Calculated properties

According to PET-OMat-S (machine-learned potential), Zr₈Rh₂FeNi (space group P42₁2) (m/n superlattice, m = 2, n = 2) has a bulk modulus B0 of 111 GPa.